DFT results

Formula, Space group, System, Method, "Superconducting temperature by anisotropic Eliashberg theory in r2SCAN, with any correction for spin-orbit coupling [K]"
Ti3Rh2In3, "P-62m, hexagonal", -, anisotropic Eliashberg theory in r²SCAN, 0.0
Ti8C5, R-3m, -, anisotropic Eliashberg theory in r²SCAN, 0.0
Pd2CuSi4, R-3m, -, anisotropic Eliashberg theory in r²SCAN, 7.2
Sc3AlO, "Pm-3m, cubic", -, anisotropic Eliashberg theory in r²SCAN, 0.8
TbGa3, P63/mmc, -, anisotropic Eliashberg theory in r²SCAN, 0.0
CaPdIn4, Pmma, spin-orbit: if heavy, anisotropic Eliashberg theory in r²SCAN, 0.2
Y8P3S4, "R-3m, rhombohedral", spin-orbit: if heavy, anisotropic Eliashberg theory in r²SCAN, 0.0
Sc3S4, Cmmm, -, anisotropic Eliashberg theory in r²SCAN, 0.2